First-principles data

tetragonal ScFe4P2 (scandium iron phosphide) (P42/mnm), (001) surface, 7.0 Å thick film; DFT-HSE06; density of states within about 0.2 eV of the Fermi level 0.166 states/eV per atom; spin polarisation near the Fermi level -47.38 %; largest spin moment on one atom 2.987 μB
trigonal Ag3Cu2Al3 intermetallic (P3m1), (11-20) surface, 5.7 Å thick film; DFT (LDA) (remark: doubtful); density of states within about 0.2 eV of the Fermi level 0.278 states/eV per atom
cubic Rh2NiAl intermetallic (Fm-3m), (110) surface, 10.4 Å thick film; HISS; density of states within about 0.2 eV of the Fermi level 0.215 states/eV per atom; spin polarisation near the Fermi level -21.77 %; largest spin moment on one atom 1.427 μB
hexagonal CaY2Ag6 intermetallic (P6/mmm); r2SCAN+SOC; density of states within about 0.2 eV of the Fermi level 0.585 states/eV per atom
tetragonal Ti6C2O (P42/mnm), (001) surface, 18.3 Å thick film; rMS-RPBEl; density of states within about 0.2 eV of the Fermi level 0.670 states/eV per atom
MnRhPtAl (F-43m), (110) surface, 6.4 Å film; DFT-r2SCAN; density of states within about 0.2 eV of the Fermi level 0.396 states/eV per atom; spin polarisation near the Fermi level -5.95 %; largest spin moment on one atom 4.224 μB
Ti6CN3 (P21/m), (100) surface, 8.0 Å film; DFT-r2SCAN; density of states within about 0.2 eV of the Fermi level 0.495 states/eV per atom
FePtCu2 (I-4m2), (100) surface, 5.5 Å film; DFT-HSE06; density of states within about 0.2 eV of the Fermi level 0.339 states/eV per atom; spin polarisation near the Fermi level -14.29 %; largest spin moment on one atom 3.600 μB